Calculated properties

Q: What does HSE06 give for Cl substituting for As (ClAs) in c-boron monoarsenide (charge +2) (remark: from a small supercell, whose images affect the defect strongly)?
A: The nearest-neighbor Cl–B distance is 2.09 angstrom, the distance between Cl and its 2nd closest neighboring B atom is 2.11 angstrom and the chlorine–boron separation for the 3rd to 4th closest neighbouring boron atoms is 2.44 angstrom.